[LAK] MnPd₂Pb [Fm-3m], -1.2% biaxial strain in the (001) plane: magnetic moment = 1.1 μB per atom
[SevenNet-l3i5 (machine-learned potential)] YPt [Cmcm]: wavenumber of the lowest-lying optical phonon at the Brillouin zone centre (negative if imaginary) = 60.33 cm⁻¹
[DFT-PBEsol] LiTaOsPb [F-43m] (remark: without LO-TO splitting): highest-frequency Γ mode without LO–TO splitting = 386 cm⁻¹
[DFT (r2SCAN)] SiSn [Fmmm], -0.8% biaxial strain in the (010) plane: distance from Si to its farthest first-shell neighbor = 2.618 Å, lattice strain Δd/d_0 of the (010) planes = 0.633 %
[hybrid DFT (HSE06)] PtLiZn [I4mm]: D(E) averaged from about 0.2 eV below to about 0.2 eV above E_F = 0.198 states/eV per atom, Fermi-surface average of v_F = 9.472 10⁵ m/s
[PET-OMat-S (machine-learned potential)] Co₄AsP₃SeS₃ [R3]: single-crystal elastic constant C44 = 113.1 GPa, highest Γ-point phonon frequency of the simulation cell = 421.4 cm⁻¹, alloy formation enthalpy from the R3 parent compounds Co₄P₄SeS₃ and Co₄As₄SeS₃ = 20.50 meV per atom, ν (Hill average) = 0.207, speed of sound (longitudinal, polycrystalline) = 6.882 km/s, polycrystalline shear wave velocity = 4.181 km/s
[DFT-PBEsol] Ba4SSe3 [P4/mmm]: directional harmonic mean hole mass ⟨1/m_h*⟩⁻¹ = 0.488 m0, isotropic shear modulus μ (Hill approximation) = 23.50 GPa, Young's modulus (Voigt–Reuss–Hill average) = 59.32 GPa, single-crystal elastic constant C11 = 71.09 GPa, single-crystal elastic constant C12 = 38.97 GPa
[DFT-PBEsol] cadmium carbodiimide [R-3m]: wavenumber of the lowest-lying optical phonon at the Brillouin zone centre (negative if imaginary) = 193.9 cm⁻¹, lattice thermal conductivity perpendicular to the c axis at 300 K = 5.701 W/mK
[DFT-PBEsol] Mn₃NiAs [P-4m2], on the lattice of Mn3PtAs: calculated E_g = 0.0 eV
[r2SCAN+rVV10] lead metatantalate [P4/mmm], +2.25% uniaxial strain along [001]: total energy per atom referenced to zero strain = 6.518 meV per atom, σ_uniaxial (tensile > 0) = 6.405 GPa
[DFT (r2SCAN)] AuIn₃As₂Te₂ [P-4m2]: unit-cell edge length a = 4.423 Å, lattice parameter c = 12.64 Å, crystallographic density D_x = 6.355 g/cc, mean NN distance = 2.686 Å, minimum first-shell coordination distance d_min of In = 2.662 Å, distance from In to its farthest first-shell neighbor = 2.824 Å
[DFT (r2SCAN)] Ta₃P₅ [Cmcm], +1.5% biaxial strain in the (010) plane: wavenumber of the lowest-lying optical phonon at the Brillouin zone centre (negative if imaginary) = 29.46 cm⁻¹
[hybrid DFT (HSE06)] InAl₃P₂Sb₂ [Cm], +0.75% shear strain between [010] and [001] (remark: without LO-TO splitting): highest-frequency Γ mode without LO–TO splitting = 395 cm⁻¹
[r2SCAN+SOC] Ta₆Cd₃Ag [Amm2]: E_form = 0.2 eV/atom
[GW (G₀W₀@PBE)] calcium nitride chloride [P6₃/mmc]: calculated E_g = 3.8 eV
[DFT-PBEsol] ZrAuGe [P-6m2]: D(E) averaged from about 0.4 eV below to about 0.4 eV above E_F = 0.471 states/eV per atom, isotropic shear modulus μ (Hill approximation) = 50.64 GPa, Young's modulus (Voigt–Reuss–Hill average) = 135.5 GPa, single-crystal elastic constant C11 = 223.8 GPa, single-crystal elastic constant C12 = 150.2 GPa, single-crystal elastic constant C13 = 97.83 GPa
[DFT (r2SCAN)] Ca₂Mg₃Pd₂ [C2/m], -1% biaxial strain in the (001) plane: cell volume per atom = 23 Å³ per atom
[DFT (r2SCAN)] MAX-phase Mo₂GaC, -1% uniaxial strain along [1-100] (remark: without LO-TO splitting): highest-frequency Γ mode without LO–TO splitting = 621 cm⁻¹
[DD-r2SCANH] Sr₂SeBr₂ [C2/m]: calculated E_g = 5.7 eV
[DD-r2SCANH] K₂Ag₂ThS₄ [C2/m]: calculated E_g = 3.1 eV
[DFT (LDA)] CsScTe2 [P63/mmc]: elastic Debye temperature θ_D = 198.9 K
[DFT-PBEsol] Na₆OSe₂ [P-3m1], on the lattice of Na6OTe2 (remark: without LO-TO splitting): highest-frequency Γ mode without LO–TO splitting = 341 cm⁻¹
[WC] L12 PtPd₃: cell volume per atom = 15 Å³ per atom
[r2SCAN+SOC] LaAgSi [I41md], on the lattice of LaZnSi: calculated E_g = 0.0 eV
[r2SCAN+SOC] CaC₂N₂SeS [P-1] (remark: doubtful: it relaxed to a cell whose proportions differ from the given one's by over 8%): conduction-band effective mass = 1.44 m0
[DFT-PBEsol] LiAg₂SbS₄ [I-4], +1% uniaxial strain along [110]: total energy per atom referenced to zero strain = 0.319 meV per atom, σ_uniaxial (tensile > 0) = 0.450 GPa
[r2SCAN-L] Cu7Si [Fm-3m], +1% uniaxial strain along [110]: D(E) averaged from about 0.2 eV below to about 0.2 eV above E_F = 0.263 states/eV per atom, total energy per atom referenced to zero strain = 0.072 meV per atom, σ_uniaxial (tensile > 0) = 1.625 GPa
[DFT (LDA)] La₄PtIn₃ [Pmm2]: D(E) averaged from about 0.2 eV below to about 0.2 eV above E_F = 1.045 states/eV per atom
[HISS+SOC] tantalum(IV) selenide [P-6m2]: D(E) averaged from about 0.4 eV below to about 0.4 eV above E_F = 0.440 states/eV per atom
[GW (G₀W₀@HSE06)] Cd₂PbHgSTe₃ [Pm]: calculated E_g = 1.1 eV
[SevenNet-0 (machine-learned potential)] Cs2K2ZnBi2 [R-3m]: E_form = -0.3 eV/atom
[HSE06+D3(BJ)] Bi2Cl2I3Br [P1]: calculated E_g (direct) = 3.104 eV, directional harmonic mean hole mass ⟨1/m_h*⟩⁻¹ = 0.801 m0, isotropic shear modulus μ (Hill approximation) = 5.76 GPa, Young's modulus (Voigt–Reuss–Hill average) = 14.87 GPa, ν (Hill average) = 0.291